First-principles data

MnP-type nickel germanide (+1.12% shear, axes [100] and [010]) was studied in PET-OMAD-S (machine-learned potential), where its energy difference ΔE with respect to the unstrained lattice equals 0.539 meV atom⁻¹ and its shear stress component equals 1.208 GPa.
TaNbCo3Cu3 in P-6m2 (+1.2% biaxial strain in the (11-20) plane) was studied in MACE-MPA-0 (machine-learned potential), where its volume per atom equals 12.8 Å3/atom.
MnFe4Co3 in Pm (-0.5% uniaxial strain along [001]) was studied in MEAM (force field), where its volume per atom equals 11.6 Å3/atom.
TiHfSr2O6 in Amm2, orthorhombic was studied in PBE, where its volume per atom equals 13.4 Å3/atom.
Within PBEsol, PtPdGeSi in P4mm, tetragonal (remark: doubtful: the run may have ended in a false, metastable or unconverged electronic or spin state) is found to have a density of states within about 0.2 eV of the Fermi energy of 0.540 states/eV per atom and an average v_F of 3.369 10⁵ m/s.
TaLaBa2O6 in R-3, rhombohedral was studied in r2SCAN (remark: doubtful), where its average electron effective mass equals 0.84 mₑ.
Zn2AgMg in Fm-3m, cubic was studied in r2SCAN, where its density of states within about 0.2 eV of the Fermi energy equals 0.220 states/eV per atom and its average v_F equals 13.31 10⁵ m/s.
ZnMnSe2 in C2/m, monoclinic ((001) in-plane biaxial strain of +1%) was studied in PBEsol, where its maximum distance from Zn to its first-shell neighbors equals 2.660 Å and its strain along the (001) plane normal equals -0.984 %.
Within PBEsol, ordered Sc0.6Al0.4N in R-3m, rhombohedral ((0001) in-plane biaxial strain of +1.2%) is found to have a computed E_g^dir of 1.553 eV.
Within SCAN, AlIn2PSb2 in Cm, monoclinic (remark: doubtful: it includes the strain energy of another functional's geometry) is found to have a heat of formation of -0.23 eV/atom.
ordered Ta1.6Nb0.4C in C2/m, monoclinic (uniaxial strain ∥ [100]: +4.5%) was studied in r2SCAN, where its density of states within about 0.4 eV of the Fermi energy equals 0.322 states/eV per atom.
TaZrC2 in P4/mmm, tetragonal was studied in PBE, where its density of states within about 0.2 eV of the Fermi energy equals 0.288 states/eV per atom, its average v_F equals 7.382 10⁵ m/s, its Voigt–Reuss–Hill shear modulus equals 200.3 GPa, its E_VRH equals 482.6 GPa, its elastic tensor component C11 equals 517.6 GPa and its elastic tensor component C12 equals 176.5 GPa.
Within MACE-MPA-0 (machine-learned potential), PtCo2Si6 in Immm, orthorhombic (remark: without LO-TO splitting) is found to have a highest Γ-point phonon frequency of 371 cm^-1.
ordered Hf0.25Ti0.75O2 in Immm, orthorhombic was studied in LDA, where its computed E_g^dir equals 2.100 eV.
Within optB88-vdW, SnCdO2 in P4mm, tetragonal (at a pressure of 1 GPa) is found to have a computed E_g^dir of 1.007 eV.
NbHf4 in P-3m1, trigonal (at a pressure of 2 GPa) was studied in SCAN, where its density of states within about 0.2 eV of the Fermi energy equals 0.784 states/eV per atom.